Calculated properties

Crystal	Symmetry	Case	Functional	f-orbital spin population in the atom's PAW sphere [electrons]
wurtzite GaN	P6₃mc	Sr dopant on a Ga site (SrGa), charge 0, spin 1/2, about Cs symmetry, nucleus: Sr with 5 N at 2.31 to 3.05 Å, part of the defect, 2.32 Å from the atom with the most spin	HSE06	0.004